HSE06 run on alpha-GaN, Al substituting for Ga complexed with a Ga vacancy defect, charge -2, spin 1/2, about C1 symmetry, nucleus: Ga with 4 N at 1.94 to 1.96 Å, 4.74 Å from the atom with the most spin (remark: the isotropic part lacks core polarization) finished: principal value of A(⁶⁹Ga) closest to zero = 5.24 MHz, ⁶⁹Ga principal hyperfine coupling constant (second largest in magnitude) = 5.35 MHz, principal value of A(⁶⁹Ga) with the greatest magnitude = 10.8 MHz